First-principles data

Compound, Symmetry, Functional, ρ [g/cm3], Energy relative to the most stable decomposition products [meV atom⁻¹], Cohesive energy [eV atom⁻¹]
TcSi7O16, P1, DFT-r2SCAN, 2.47, 141, 6.23